Crystal & Space group & Functional & Result \\
\hline
triclinic C$_{9}$H$_{15}$N$_{5}$O$_{3}$ & P$\bar{1}$ & r²SCAN+rVV10 & elastic modulus c$_{44}$ 9.2 GPa; elastic modulus c$_{55}$ 9.4 GPa; elastic modulus c$_{66}$ 9.6 GPa; elastic modulus c$_{14}$ 0.8 GPa; elastic modulus c$_{15}$ -1.1 GPa; elastic modulus c$_{16}$ -0.5 GPa \\
orthorhombic TaW$_{3}$Mo$_{4}$ & Pmmm & r²SCAN & elastic modulus c$_{44}$ 166 GPa; elastic modulus c$_{55}$ 115 GPa; elastic modulus c$_{66}$ 116 GPa \\
orthorhombic Ca$_{2}$Pt$_{2}$Au & Immm & r²SCAN & elastic modulus c$_{44}$ 23.5 GPa; elastic modulus c$_{55}$ 22.3 GPa; elastic modulus c$_{66}$ 43.1 GPa \\
Ca8Sb5As & I-4 & r²SCAN+rVV10 & elastic modulus c$_{11}$ 87.4 GPa; elastic modulus c$_{12}$ 20.9 GPa; elastic modulus c$_{13}$ 24.3 GPa; elastic modulus c$_{33}$ 78.9 GPa; elastic modulus c$_{44}$ 14.5 GPa; elastic modulus c$_{66}$ 20.3 GPa \\
Zr5In3B & P63/mcm & r²SCAN & elastic modulus c$_{11}$ 201 GPa; elastic modulus c$_{12}$ 67.6 GPa; elastic modulus c$_{13}$ 56.5 GPa; elastic modulus c$_{33}$ 159 GPa; elastic modulus c$_{44}$ 67.7 GPa \\
monoclinic Co$_{2}$P$_{3}$O$_{10}$ & C2/c & r²SCAN+U & elastic modulus c$_{11}$ 79.2 GPa; elastic modulus c$_{12}$ 31.3 GPa; elastic modulus c$_{13}$ 51.6 GPa; elastic modulus c$_{22}$ 88.6 GPa; elastic modulus c$_{23}$ 35.0 GPa; elastic modulus c$_{33}$ 87.9 GPa \\
rhombohedral Cu$_{2}$MgCr$_{4}$S$_{8}$ & R$\bar{3}$m & r²SCAN & elastic modulus c$_{11}$ 167 GPa; elastic modulus c$_{12}$ 56.7 GPa; elastic modulus c$_{13}$ 54.7 GPa; elastic modulus c$_{33}$ 212 GPa; elastic modulus c$_{44}$ 47.6 GPa; elastic modulus c$_{14}$ 0.4 GPa \\
trigonal Ag$_{4}$Zn$_{7}$Ga & P$\bar{3}$m1 & r²SCAN & elastic modulus c$_{11}$ 117 GPa; elastic modulus c$_{12}$ 95.1 GPa; elastic modulus c$_{13}$ 65.7 GPa; elastic modulus c$_{33}$ 168 GPa; elastic modulus c$_{44}$ 22.1 GPa; elastic modulus c$_{14}$ -9.5 GPa \\
SrAgF6 & P-1 & r²SCAN & elastic modulus c$_{44}$ 34.6 GPa; elastic modulus c$_{55}$ 37.8 GPa; elastic modulus c$_{66}$ 24.4 GPa; elastic modulus c$_{14}$ 9.7 GPa; elastic modulus c$_{15}$ -4.2 GPa; elastic modulus c$_{16}$ -2.3 GPa \\
monoclinic Y$_{4}$N$_{2}$Se$_{2}$S & C2/m & r²SCAN & elastic modulus c$_{44}$ 49.3 GPa; elastic modulus c$_{55}$ 26.4 GPa; elastic modulus c$_{66}$ 59.7 GPa; elastic modulus c$_{15}$ -16.1 GPa; elastic modulus c$_{25}$ -8.9 GPa; elastic modulus c$_{35}$ -3.8 GPa \\
monoclinic Ca$_{8}$GaGe$_{2}$ & C2/m & r²SCAN & elastic modulus c$_{11}$ 35.5 GPa; elastic modulus c$_{12}$ 22.0 GPa; elastic modulus c$_{13}$ 20.5 GPa; elastic modulus c$_{22}$ 60.5 GPa; elastic modulus c$_{23}$ 20.0 GPa; elastic modulus c$_{33}$ 44.2 GPa \\
Ca8Au2N3 & C2/m & r²SCAN & elastic modulus c$_{44}$ 24.8 GPa; elastic modulus c$_{55}$ 26.6 GPa; elastic modulus c$_{66}$ 2.3 GPa; elastic modulus c$_{15}$ 5.6 GPa; elastic modulus c$_{25}$ 0.1 GPa; elastic modulus c$_{35}$ -5.7 GPa \\